## Ta4CN (C2/m, no. 12), neutral carbon monovacancy, simulation box of 36 atoms
r2SCAN+SOC results
density of electronic states g(E) within roughly 0.4 eV on either side of the Fermi level: 0.405 states/eV per atom

## TaNb3VN5 (P3m1, no. 156), neutral nitrogen monovacancy (site 4 of 5), simulation box of 40 atoms
r2SCAN meta-GGA results
average nearest-neighbor outward relaxation at the defect site: 0.014 angstrom
maximum displacement of a host atom from its unrelaxed position: 0.025 angstrom